Computed values

At the r²SCAN level, tetragonal ordered RhIn0.5Ga0.5 in P4/mmm shows an average Rh Bader charge of -0.66 e, an average In Bader charge of 0.66 e and an average Ga Bader charge of 0.67 e.

According to r2SCAN+rVV10, monoclinic SrAgMnTe3 in P21/m has a theoretical band gap of 0.00 eV.

At the r²SCAN level, tetragonal RaCoAm2S5 in I4/mcm shows a S 3p-band center vs. E_F (occupied states) of -2.75 eV.

At the r2SCAN+rVV10 level, hexagonal YBi in P63/mmc shows an Y 4d projected DOS at the Fermi level (states/eV per Y atom) of 0.21, a Bi 6s projected DOS at the Fermi level (states/eV per Bi atom) of 0.001 and a Bi 6p projected DOS at the Fermi level (states/eV per Bi atom) of 0.056.

According to r²SCAN, monoclinic CuAuSe2S2 in P21/m has an average Cu Bader charge of 0.51 e, an average Au Bader charge of 0.29 e, an average Se Bader charge of -0.01 e and an average S Bader charge of -0.39 e.

At the r²SCAN level, monoclinic Na2Y2O(BO3)2 in P21/c shows an average Na Bader charge of 0.88 e, an average Y Bader charge of 2.26 e, an average B Bader charge of 2.39 e and an average O Bader charge of -1.58 e.

At the r2SCAN+rVV10 level, ErSI in Pmmn shows an in-plane electron effective mass of 0.67 mₑ, an electron effective mass m_n* (density of states) of 1.1 mₑ, an effective density of states in the conduction band at 300 K of 3e+19 per cm³, an energy difference between the first and second conduction bands of 0.21 eV, a hole effective mass m_h* of 0.82 mₑ and a hole eff. mass (in-plane) of 0.83 mₑ.

At the r²SCAN level, hexagonal Sc6FeS2 in P-62m shows a net magnetization of 0.13 T and an electron spin polarisation at ε_F of -8 %.

At the r²SCAN level, trigonal Ti10GeSb6 in P-31m shows a DOS at E_F of 0.69 per eV per atom.

According to r2SCAN+rVV10, monoclinic C24H14O in P21 has an energy offset between the first and second valence bands of 0.00 eV.

According to HSE06, tetragonal KPmTe4 in P4/nbm (remark: 4f levels left out) has a theoretical band gap of 0.75 eV.

According to r2SCAN+rVV10, monoclinic AgBr2Cl6 in C2/c has an electron band mass of 21.00 mₑ.

According to r²SCAN, tetragonal Y2RhIr in P4/mmm has a volume-normalised absorption cross-section of a small spherical particle in water over 400–700 nm of 25 μm²/μm³ and a volume-normalised absorption cross-section of a small spherical particle in water over 700–1350 nm of 5.2 μm²/μm³.

According to r²SCAN, Y3TiFe8 in R3m has a net magnetization of 0.85 T and an electron spin polarisation at ε_F of -39 %.

According to r2SCAN+U, KPb2CeBr8 in P2/m has an electric field gradient V_zz at K of 0.46 ×10²¹ V/m², a (V_xx − V_yy)/V_zz at the K site of 0.86, an abs(C_Q) for K of 0.671 MHz, a highest NQR transition frequency for K of 0.375 MHz, an electric field gradient V_zz at Pb of -8.11 ×10²¹ V/m² and a (V_xx − V_yy)/V_zz at the Pb site of 0.35.

According to r²SCAN, Sn-119 Mossbauer data on monoclinic KMnSn3O8 in Cm has a ⟨δ⟩ relative to CaSnO3 or SnO2 of 0.21 mm/s.

According to r²SCAN, monoclinic TiCr2P3 in Pm has an average volume of titanium atoms by Bader partitioning of 9.5 Å^3, an average volume of chromium atoms by Bader partitioning of 10.1 Å^3 and an average volume of phosphorus atoms by Bader partitioning of 20.0 Å^3.

At the r²SCAN level, cubic LiGaCr4Se8 in F-43m shows an occupied Se 4p band center relative to the valence band maximum of -2.69 eV.

According to r2SCAN+rVV10, triclinic C30H28O4S4 in P-1 has an atomic volume of 9.8 Å³/atom.

At the r²SCAN level, Co4BP3 in Pm shows an average Co Bader charge of 0.17 e, an average B Bader charge of -0.14 e and an average P Bader charge of -0.19 e.

At the r²SCAN level, monoclinic Mg3Sc2TaN6 in C2/m shows an interband imaginary permittivity ε″ at 0.5 eV of 20, an interband imaginary permittivity ε″ at 0.75 eV of 10, an interband imaginary permittivity ε″ at 1 eV of 4.1, an interband imaginary permittivity ε″ at 1.25 eV of 2.9, an interband imaginary permittivity ε″ at 1.5 eV of 2.3 and an interband imaginary permittivity ε″ at 2 eV of 1.3.

At the r²SCAN level, orthorhombic RbTlPb2F6 in Amm2 shows an atomic volume of 20.7 Å³/atom.

At the r2SCAN+U+rVV10 level, triclinic KIn2TiCl6 in P-1 shows a Ti local moment of 0.83 Bohr magnetons.

At the r²SCAN level, monoclinic Sr2TmRuO6 in P21/c shows a bulk/shear modulus ratio of 2.01, a v_l of 6.24 km s⁻¹, a speed of sound (transverse waves) of 3.41 km s⁻¹, an average elastic wave velocity v_m of 3.80 km s⁻¹, a Debye temperature (Θ_D) of 477 K and a minimum phonon thermal conductivity of 1.3 W m-1 K-1.